DFT results

Within TPSS, orthorhombic AsNa₃S₄ in Pmn2₁ (remark: doubtful: it includes the strain energy of another functional's geometry) is found to have a formation energy of -0.77 eV/atom.
A K_{Na} center in orthorhombic AgNa₂P in Cmcm (sublattice concentration 1/16) was studied in r²SCAN, where its calculated maximum gap around the Fermi energy equals 0.998 eV and its calculated gap between the highest occupied and lowest unoccupied levels equals 0.998 eV.